{"formula": "(0001) surface of β-Si3N4 bearing 6.0 NH2 and 6.0 NH per square nanometer", "case": "band of the bend of NH bonded to two Si (the highest in wavenumber of 3 such; one mode per cell) at the reacting site before the step N-HfCl3* + NH3 → N-HfCl2(NH2)* + HCl (earlier: HfCl4 binds at N-H and loses Cl as HCl), 1.5 nm² supercell", "xc": "rev-vdW-DF2", "remark": "such values missed their lab check in r2SCAN+rVV10", "harm. freq. [1/cm]": 1187}